Crystal; System; Functional; Remark; Result
TiN(111) with a complete NH monolayer at the would-be N positions; F atom (bonded to Ti of the surface) of reacted NF3 (split into F2HN (with H from the slab, with no bond to the surface) and F (on Ti)), θ = 1.08 nm⁻²; r2SCAN ΔSCF on r2SCAN+rVV10 geometries; "its lab check passed, but had no case like this; an idealized termination; other products may be lower"; F 1s BE (vs. E_F, one-point calibration to experiment) 685.06 eV
wurtzite (B4) ZnO with a bare (10-10) surface; "F atom (in F4W; bonded to W; one of 3 alike) of the adsorbed product of the step WF5* → WF4* + F* (earlier: WF6 dissociates at its bond to F), θ = 0.75 nm⁻²"; r2SCAN ΔSCF on r2SCAN+rVV10 geometries; "its lab check passed, but had no case like this; the product may have lower forms; less sure, as electrons probably drifted into a level that the hole pulls down"; F 1s binding energy (referenced to the vacuum level of the adsorbate-free surface, calibrated to one measured line) 690.52 eV
AlN(0001) with a 3:4 ratio of adsorbed F to top-layer Al; "surface F atom (bonded to Al, and to Mo of the adsorbate; 0.1 Å below the adsorbate-free surface's top heavy atom) beside intact adsorbed MoO2Cl2, θ = 1.00 nm⁻²"; PBEsol ΔSCF on r2SCAN+rVV10 geometries; "its lab check passed, but had no case like this; the slab has an unscreened polarization field; the slab's own field lowers the top's lines by roughly 0.55 eV against the substrate's; a bond of the surface opens"; F 1s binding energy (referenced to the vacuum level of the adsorbate-free surface, calibrated to one measured line) 691.72 eV
clean m-HfO₂(-111); "F atom (bonded to 2 Hf of the surface; F-surface Hf 2.11 to 2.14 Å) of the adsorbed product of the step WF5* → WF4* + F* (earlier: WF6 dissociates at its bond to F), θ = 0.76 nm⁻²"; HSE06 ΔSCF on r2SCAN+rVV10 geometries; "its lab check passed, but had no case like this; the product may have lower forms"; F 1s binding energy (referenced to the vacuum level of the adsorbate-free surface, calibrated to one measured line) 690.38 eV
Si(100)-(2×1) with every dimer capped by one OH and one H, the OH groups aligned on one side of the row; "F atom (bonded to Si; one of 2 alike) of intact adsorbed SiF2, θ = 0.85 nm⁻²"; r2SCAN ΔSCF on r2SCAN+rVV10 geometries; "its lab check passed, but had no case like this; the surface is metastable, as it has a lower form; at best metastable, as a reacted form is lower"; F 1s binding energy (referenced to the vacuum level of the adsorbate-free surface, calibrated to one measured line) 689.84 eV
a-SiO₂ on a-InGaZnO₄ (model 2); "added F atom (bonded to 2 In at 2.25 to 2.37 Å with an angle of 102°; 1.9 Å into the amorphous InGaZnO4 from the interface) at an O vacancy with added F (charge +1; 1.9 Å into the amorphous InGaZnO4 from the interface) in a stack"; HSE06 ΔSCF; "atoms' shifts narrowly missed their lab check; one small model of the interface"; F 1s core-level binding energy referenced to the a-InGaZnO₄ VBM (calibrated against one experimental line) 682.56 eV